DFT results

With r2SCAN, we obtain for Tb₂HfN₂S₂ [Cmce] (gap: HSE06, wavelength: 589, thickness: 500) (remark: 4f levels left out) a calculated Kane energy of the transition across the least direct gap of 0.14 eV.